| Formula | Symmetry | System | Method | Thermopower at 600 K for 10¹⁹ cm⁻³ hole doping within the constant scattering time approximation [uV/K] | Hole conductivity effective mass at 600 K and a carrier concentration of 10¹⁹ cm⁻³ [m_e] | Nv*K* for 10¹⁹ holes/cm³ at T = 600 K | Maximum p-type power factor at 600 K (τ = 10 fs) [μW/(cm K²)] | p-type PF_max (best axis, 600 K, τ = 10 fs) [μW/(cm K²)] | Ratio of the maximum p-type power factor along the best axis to the worst-axis power factor at the same carrier concentration and 600 K |
|---|---|---|---|---|---|---|---|---|---|
| rhombohedral Tl₃GeTe₃ | R-3 | temperature: 600, bands: hse06, doping: 19 | Boltzmann transport at a constant relaxation time (r2SCAN's bands fitted to HSE06's, with spin-orbit coupling) | 501 | 1.32 | 2.5 | 25.8 | 28.4 | 1.4 |
| hexagonal GeSb2Te4 | R-3m | temperature: 600, bands: hse06, doping: 19 | Boltzmann transport at a constant relaxation time (r2SCAN's bands fitted to HSE06's, with spin-orbit coupling) | 282 | 0.20 | 3.7 | 39.1 | 40.9 | 1.1 |
| orthorhombic TlCuHfSe₃ | Cmcm | temperature: 600, bands: hse06, doping: 19 | Boltzmann transport at a constant relaxation time (r2SCAN's bands fitted to HSE06's, without spin-orbit coupling) | 379 | 0.57 | 2.2 | 16.4 | 31.5 | 12.5 |